Calculated properties

SCAN gives ZrTaNb2 in Fm-3m a computed band gap of 0.00 eV.